{"formula": "adsorbate-free Mo(110)", "case": "band of the O-C stretch of CH3 bonded to O (one mode per cell) at the reacting site before the step OMe* → O* + CH3* (earlier: OMe is adsorbed alone), cell area 1.1 nm²", "xc": "rev-vdW-DF2", "average length of the stretching bonds [angstrom]": 1.446}
{"formula": "α-cristobalite SiO2(101) with a single-silanol density of 4.9 nm⁻²", "case": "band of the antisymmetric N-C stretch of CH3 bonded to N (mixed with the rock of CH3 bonded to N; the lower in wavenumber of 2 such; one mode per cell) at the reacting site before the step O-Hf(C5H5)(NMe2)2* → O-HfH(C5H5)(NMe2)* + MeN=CH2 (earlier: HfCp(NMe2)3 binds at O-H and loses NMe2 as HNMe2), cell area 1.6 nm²", "xc": "rev-vdW-DF2", "average length of the stretching bonds [angstrom]": 1.467}
{"formula": "β-Si3N4(0001) surface terminated with 6.0 NH2 and 6.0 NH per nm²", "case": "band of the antisymmetric N-H stretch of weakly hydrogen-bonded NH2 bonded to Hf and Si (the lower in wavenumber of 2 such; one mode per cell) at the reacting site after the step N-H* + N-Hf(NH2)3* → (N)2Hf(NH2)2* + NH3 (earlier: HfCl4 binds at N-H and loses Cl as HCl, then NH3 replaces the grafted group's Cl with NH2, releasing HCl (three times)), cell area 1.5 nm²", "xc": "DFT-PBEsol", "remark": "the product may have lower forms", "average length of the stretching bonds [angstrom]": 1.031}